Computed values

Calculations on MgGeO3 in Cm with PBE yield a heat of formation of -1.94 eV atom⁻¹. In the lab, MgGeO3 (phase not stated) shows a formation enthalpy of -1208.3 kJ/mol (298 K).

Calculations on Tl2Al2SSe3 in P3m1 (-1.6% [1-100] uniaxial strain) with HSE06 yield a calculated band gap E_g of 1.32 eV.

Calculations on ScGaO3 in R3c (-2% [0001] uniaxial strain) with GW (G0W0 from PBE) yield a calculated direct band gap of 5.664 eV.

With PBEsol, we obtain for Hf2WVO8 in C2/m (remark: doubtful: it includes the strain energy of another functional's geometry) a heat of formation of -2.89 eV atom⁻¹.